formula, system, functional, remark, shortest bond length Si-Ni [Å], longest bond length Si-Ni [Å], bond length Si-Si [Å], bond length Si-O (to the adsorbate) [Å]
pristine (010) facet of Pnma NiSi (smallest lattice constant b), "surface Si atom (bonded to 4 Ni and Si, and to O of the adsorbate; 0.1 Å above the adsorbate-free surface's top heavy atom; one of 2 alike) beside reacted O2 (split into 2 × O (on Si)), θ = 0.89 nm⁻²", r2SCAN+rVV10, "the thin slab distorts; the surface is metastable, as it has a lower form; other products may be lower", 2.31, 2.41, 2.50, 1.71